[r2SCAN meta-GGA] Ag2AuZn6 (#15): total DOS at the Fermi energy calculated with SOC = 0.25 per eV per atom
[r2SCAN meta-GGA] SrAuAl (P-6m2): total DOS at the Fermi energy calculated with SOC = 0.59 per eV per atom
[r2SCAN meta-GGA] Rh4InSn6 (#121): total DOS at the Fermi energy calculated with SOC = 0.37 per eV per atom
[r2SCAN meta-GGA] Pd8Cu2Bi (#12): total DOS at the Fermi energy calculated with SOC = 0.59 per eV per atom
[r2SCAN+rVV10] CuNi2Te3 (#11): total DOS at the Fermi energy calculated with SOC = 0.52 per eV per atom
[r2SCAN meta-GGA] Ce2NpHfN4 (#10): total DOS at the Fermi energy calculated with SOC = 0.66 per eV per atom
[r2SCAN meta-GGA] Na4Np3ZrS8 (#166): total DOS at the Fermi energy calculated with SOC = 0.17 per eV per atom
[r2SCAN meta-GGA] Hf3Zr2Bi2 (C2/m): total DOS at the Fermi energy calculated with SOC = 0.68 per eV per atom
[r2SCAN+rVV10] AuSn3Sb2 (#71): total DOS at the Fermi energy calculated with SOC = 0.46 per eV per atom
[r2SCAN meta-GGA] WPt4Cu3 (#139): total DOS at the Fermi energy calculated with SOC = 0.39 per eV per atom, cohesive energy including spin-orbit coupling = 5.17 eV per atom
[r2SCAN meta-GGA] La3AuGa3Ge2 (#189): total DOS at the Fermi energy calculated with SOC = 0.49 per eV per atom
[r2SCAN meta-GGA] Co3GaSn5 (#12): total DOS at the Fermi energy calculated with SOC = 0.23 per eV per atom
[r2SCAN meta-GGA] Ti5InBi2 (#140): total DOS at the Fermi energy calculated with SOC = 0.83 per eV per atom
[r2SCAN meta-GGA] Y3Pt8In (R3m): total DOS at the Fermi energy calculated with SOC = 0.64 per eV per atom
[r2SCAN meta-GGA] Ta5W4Zn (#123): total DOS at the Fermi energy calculated with SOC = 0.64 per eV per atom, cohesive energy including spin-orbit coupling = 7.02 eV per atom
[r2SCAN meta-GGA] TiCu2Au2 (#12): total DOS at the Fermi energy calculated with SOC = 0.47 per eV per atom
[r2SCAN meta-GGA] LaPdCuSn2 (#11): total DOS at the Fermi energy calculated with SOC = 0.43 per eV per atom
[r2SCAN meta-GGA] CoNiRhIr (#160): total DOS at the Fermi energy calculated with SOC = 0.88 per eV per atom, cohesive energy including spin-orbit coupling = 5.16 eV per atom
[r2SCAN meta-GGA] CuPtO2 (#47): total DOS at the Fermi energy calculated with SOC = 0.36 per eV per atom, cohesive energy including spin-orbit coupling = 4.29 eV per atom
[r2SCAN meta-GGA] CoIr3 (#194): total DOS at the Fermi energy calculated with SOC = 0.90 per eV per atom, cohesive energy including spin-orbit coupling = 5.91 eV per atom
[r2SCAN meta-GGA] VW5Mo6 (#71): total DOS at the Fermi energy calculated with SOC = 0.43 per eV per atom
[r2SCAN meta-GGA] Cu2FeSn3S8 (R-3m): total DOS at the Fermi energy calculated with SOC = 0.14 per eV per atom
[r2SCAN meta-GGA] Au7Al5 (#12): total DOS at the Fermi energy calculated with SOC = 0.27 per eV per atom
[r2SCAN meta-GGA] Zr6Ir2N (#14): total DOS at the Fermi energy calculated with SOC = 0.74 per eV per atom, cohesive energy including spin-orbit coupling = 6.58 eV per atom